First-principles data

Task: estimate the PET-OMAD-S (machine-learned potential) result for Sn₄Sr₂SbAs₃ (Cm, No. 8).
Answer: ΔHf -0.5 eV atom⁻¹